DFT results

| Compound | Space group | System | Theory | Remark | Result |
|---|---|---|---|---|---|
| Sc3Cu4Si2 | P-62m | (10-10) surface, 21.9 Å film | vdW-DF2 | - | work function Φ 3.83 eV |
| V12Al3Sn | Pmmm | neutral V vacancy (site 1 of 5), 32-atom cell | BEEF-vdW | - | density of states within about 0.4 eV of the Fermi energy 1.275 states/eV per atom |
| HfY₅N₆ (010) surface | C2/m | 5.1 Å slab | HSE12s | - | density of states within about 0.2 eV of the Fermi energy 0.205 states/eV per atom |
| ZnPtHf | Cmcm | - | vdW-DF-cx | - | density of states within about 0.2 eV of the Fermi energy 0.414 states/eV per atom |
| Ga₃Co₂Sc | Cmcm | - | r2SCAN | - | V/N 14.5 Å3/atom |
| Al₆SO₂Se₆ | Imm2 | - | r2SCAN | - | orientationally averaged effective hole mass (harmonic average) 1.328 mₑ; ΔH_mix relative to Al₂SSe₂ (Imm2) and Al₂OSe₂ (Imm2) 1.427 meV/atom |
| Zn₂Rh₄Sr₃ | - | slab model of the (001) surface, ca. 8 Å thick, in the ordered crystal's own setting, outermost Rh sites occupied by Pd | MS0 | doubtful | density of states within about 0.2 eV of the Fermi energy 0.683 states/eV per atom |
| Ta2W9Mo | P-3m1 | (10-10) surface, 11.6 Å film | HSE06 | - | density of states within about 0.2 eV of the Fermi energy 0.376 states/eV per atom |